DFT results

| crystal | symmetry | functional | result |
|---|---|---|---|
| C8H24La2O20P4 | P-1 | r²SCAN+rVV10 shifted to the HSE06 gap | refractive index at 589 nm (at 28° from b) 1.62; refractive index at 589 nm (nearly perpendicular to the bc plane) 1.70; refractive index at 589 nm (at 37° from c) 1.74 |
| C12H12CaN2O8 | P2_1/c | r²SCAN+rVV10 shifted to the HSE06 gap | refractive index at 589 nm (at 32° from a) 1.51; refractive index at 589 nm (along b) 1.91; refractive index at 589 nm (at 37° from c) 2.06 |
| BaZnSbF7 | P2_1/c | r²SCAN shifted to the HSE06 gap | refractive index at 589 nm (at 30° from c) 1.64; refractive index at 589 nm (at 26° from a) 1.66; refractive index at 589 nm (along b) 1.68 |
| Rb3KCdCl6 | R-3c | r²SCAN+rVV10 shifted to the HSE06 gap | refractive index at 589 nm (across c) 1.65; refractive index at 589 nm (along c) 1.66 |
| La2AlVO6 | P2_1/c | r²SCAN+U shifted to the HSE06 gap | refractive index at 589 nm (nearly perpendicular to the ab plane) 2.07; refractive index at 589 nm (along b) 2.13; refractive index at 589 nm (at 7° from a) 2.17 |
| K2RhH2F8 | P2_1/c | r²SCAN shifted to the HSE06 gap | refractive index at 589 nm (along b) 1.49; refractive index at 589 nm (at 4° from c) 1.54; refractive index at 589 nm (nearly perpendicular to the bc plane) 1.58 |
| C8H6CdCl2N4 | Cmcm | r²SCAN+rVV10 shifted to the HSE06 gap | refractive index at 589 nm (along a) 2.05; refractive index at 589 nm (along b) 1.94; refractive index at 589 nm (along c) 1.62 |
| niobium(IV) pyrophosphate | Pca2_1 | r²SCAN shifted to the HSE06 gap | refractive index at 589 nm (along a) 2.28; refractive index at 589 nm (along b) 1.96; refractive index at 589 nm (along c) 1.69 |
| CmMnAsO | P4/nmm | r²SCAN shifted to the HSE06 gap | refractive index at 589 nm (across c) 3.58; refractive index at 589 nm (along c) 3.37 |
| Y4Hf3O12 | P-1 | r²SCAN shifted to the HSE06 gap | refractive index at 589 nm (at 51° from b) 1.98; refractive index at 589 nm (at 32° from a) 2.01; refractive index at 589 nm (at 41° from b) 2.01 |
| C24H36F3NO2 | P1 | r²SCAN+rVV10 shifted to the HSE06 gap | refractive index at 589 nm (at 53° from a) 1.56; refractive index at 589 nm (at 29° from c) 1.65; refractive index at 589 nm (at 45° from a) 1.66 |
| PbV(PO4)2 | C2/m | r²SCAN+U shifted to the HSE06 gap | refractive index at 589 nm (along b) 1.92; refractive index at 589 nm (at 20° from c) 1.95; refractive index at 589 nm (at 24° from a) 2.09 |
| Zn(HSeO3)2·4H2O | C2/c | r²SCAN+rVV10 shifted to the HSE06 gap | refractive index at 589 nm (along b) 1.59; refractive index at 589 nm (at 21° from a) 1.63; refractive index at 589 nm (at 16° from c) 1.67 |
| LiMnHP2O7 | P-1 | r²SCAN+U shifted to the HSE06 gap | refractive index at 589 nm (at 45° from b) 1.62; refractive index at 589 nm (at 22° from a) 1.64; refractive index at 589 nm (at 48° from c) 1.67 |
| Ba2Bi2S5 | C2/m | r²SCAN shifted to the HSE06 gap + SOC | refractive index at 589 nm (along b) 3.48; refractive index at 589 nm (at 59° from a) 3.27; refractive index at 589 nm (at 24° from c) 3.80 |
| LiNbTeO6 | R3 | r²SCAN shifted to the HSE06 gap | refractive index at 589 nm (across c) 2.15; refractive index at 589 nm (along c) 2.16 |